Computed values

According to hybrid DFT (HSE06), Zr-site Ag in zirconium oxide (ZrO<sub>2</sub>) [No. 137] has an Ag off-site displacement, q = +1 of 0.29 angstrom.